Calculations on a V_Ge center in the near-interface region of SiO2-on-Si0.5Ge0.5(001) with Si0.5Ge0.5 strained in plane to Si (distance into Si0.5Ge0.5 from interface 2: 9.0 Å, first coordination shell of 2 Ge and 2 Si) with hybrid DFT (HSE06) (remark: one site in one model; shallow levels aren't counted; a nearby site is lower; a lower state of another sort isn't counted) yield a stable charge with the Fermi level at the VBM of Si0.5Ge0.5 of 0.00 e and a stable charge with the Fermi level at the CBM of Si0.5Ge0.5 of -2 e. With rev-vdW-DF2, we obtain for Zr(CH3) on Al-terminated ZrAl3(110) with the ZrAl₃-type (D0₂₃) structure a shortest bond from adsorbate Zr to surface Al of 2.78 Å, a Zr-C bond length within the adsorbate of 2.23 Å and a longest C-H bond length within the adsorbate of 1.11 Å. Calculations on the cleavage of AlCl3* into AlCl2* and Cl* on the (110) face of Al/Ni-terminated NiAl predosed with 2.4 acac per square nanometre (1.64 nm² cell, acac: acetylacetonate) with rev-vdW-DF2 (remark: this method missed its lab check on clean surfaces' barriers; the saddle has no imaginary mode on a rigid slab; the clean surface's cell may differ in width) yield an energy of the transition state less that on the clean surface, both relative to the gas of -0.22 eV. Calculations on an Y substitutional on Nb (YNb) in NbN (P-6m2) with optB86b-vdW on r2SCAN geometries (remark: not checked against measurements) yield a solution energy (against bulk Y and bulk Nb) of 1.12 eV. With r2SCAN+rVV10, we obtain for initially bare Au(100), after adsorbing 17.8 Cl per nm² (1.34 nm² cell) (remark: a lower structure may exist; a rebuilt layer, which a real surface needn't reach) a number of broken back bonds in the cell of 53. With DFT-PBEsol, we obtain for TiO2 (P4_2/mnm) (rutile-type, [001] shear of (110) planes, otherwise stress-free) a true shear stress (at 1.4% shear strain) of 1.67 GPa. Calculations on the Ga vacancy paired with a Zn substitutional on Ga (VGa–ZnGa) in wurtzite GaN (μ_tot(q = +1) = 1 μB, μ_tot(q = 0) = 0 μB) with hybrid DFT (HSE06) (remark: the same atoms are lower as another defect; such barriers missed their lab check, and real ones can be far lower) yield a classical capture barrier from the configuration-coordinate curves (electron capture at charge +1) of 0.75 eV, a Marcus capture barrier (electron capture at charge +1) of 0.92 eV and a Marcus capture barrier (hole capture at charge 0) of 0.10 eV. With DFT (r2SCAN), we obtain for an O atom (bonded to 3 Ga; 3.74 Å from the defect) at interstitial H (charge +1; as a hydroxyl; nearest metals Ga at 2.3 Å, Ga at 2.5 Å, Ga at 2.6 Å, Ga at 2.7 Å and Ga at 2.9 Å) in amorphous ternary oxide containing indium and gallium in a mole ratio of 1 to 5 (remark: such values missed their lab check; a learned potential made the glass) a quadrupole coupling C_Q of ¹⁷O of 3.13 MHz and a field-gradient asymmetry η of 0.65. Calculations on a C interstitial paired with a substitutional Mg dopant (C_i–Mg_C) in diamond (C) (-2 charge state, slightly distorted from Cs to C1 symmetry) with HSE06 at r2SCAN's lattice (remark: the defect has a further local mode, which wasn't calculated) yield a mean distance from C to 2 C neighbours (for the defect's C) of 1.533 Å. Calculations on an O atom (bonded to 2 Ga; to 3 Ga without the defect; 2.19 Å from the defect) at interstitial H (charge -1; as a hydroxyl; nearest metals Ga at 2.4 Å, Ga at 2.6 Å, Ga at 2.9 Å, Zn at 3.0 Å and Ga at 3.1 Å) in amorphous ternary oxide containing gallium and zinc in a mole ratio of 2 to 1 with DFT (r2SCAN) (remark: such values missed their lab check; a learned potential made the glass; metals trap two of the electrons) yield a quadrupole coupling C_Q of ¹⁷O of -5.10 MHz and a field-gradient asymmetry η of 0.66. Calculations on interstitial Br (Br_i) in RhSi (Pnma) (another low-energy configuration, substitutional Br on the Si sublattice with the ejected Si left off-lattice, Br with 6 Rh and 3 Si neighbors and 0.09 Å from the closest Si site of the perfect crystal) with RPBE on rescaled r2SCAN geometries (remark: not checked against measurements; the lowest interstitial has a host atom off its site, which may take a high barrier to reach; the small cell strains the interstitial, raising its energy) yield a relative energy (above r2SCAN's most stable site, which has Br next to 6 Rh and 4 Si, host Si displaced off the lattice sites; without zero-point energy) of 0.05 eV. With DFT-PBEsol, we obtain for the open step along [11-2] on the Ti-terminated (111) surface of TiN (Fm-3m) (unreconstructed single-layer step, (243) vicinal, 8.9 Å terraces, lowest-energy PBEsol edge termination at midway chemical potentials, least-coordinated atom Ti with 3 neighbours, 1 excess N per period relative to bulk and terraces, Ti atom with 5 neighbours within 2.53 Å) an outward displacement from the bulk site (normal to the vicinal surface) of -0.07 Å, a mean change in its bond lengths from the bulk of -1.4 % and a centre of its occupied d states (relative to the Fermi level) of -3.31 eV. With DFT-PBEsol, we obtain for bcc Mo asymmetric Σ75 (3 -4 0)/(2 -11 10) GB, 52.2° misorientation, with interstitial F (site ranked 92 of 129 by stability with a machine-learned interatomic potential (1 = most stable), 0.67 solute atoms/nm²) (remark: not checked against measurements) a segregation energy from its most stable site in bulk Mo (negative if bound) of -0.75 eV. With HSE06 on r2SCAN geometries, we obtain for an O atom (bonded to 3 In and 1 Ga; 3.09 Å from the defect) at an O vacancy (charge 0; the missing O was bonded to 1 In and 2 Ga; nearest metals Ga at 1.7 Å, In at 1.8 Å, Ga at 2.4 Å, Ga at 3.4 Å and Ga at 3.4 Å) in amorphous ternary oxide containing indium and gallium in a mole ratio of 1 to 2 (remark: such values missed their lab check; a learned potential made the glass; it may ionize in a larger cell) a quadrupole coupling C_Q of ¹⁷O of -3.07 MHz. With DFT (r2SCAN), we obtain for the O interstitial near the interfaces of a HfO2/SiO2/Si(110) gate stack (1.6 Å into the amorphous HfO2 from interface 3, the second interface of SiO2 with HfO2, bonded to 2 Hf + 1 O at charge 0, bonded to 3 Hf at charge -2) (remark: one site in one model; shallow levels aren't counted; the defect moves or rebonds away from this site) a stable charge across the gap of Si of -2 e. With PBE0-D3(BJ)/SMD//B3LYP-D4, we obtain for the wet-chemical oxidation of silicon by an aqueous HF/H2O2 mixture as modeled at the Si-Si bond of the Si(SiH3)3-SiH3 cluster (3 explicit H2O added, c(etchant) = 1 mol/L, etchant parts already associated, alternative path other than the lowest, one-step oxidation) (remark: this method missed its lab check) a Gibbs energy barrier at 25 °C (largest rise from the reactants or any minimum reached first) of 107.3 kJ/mol.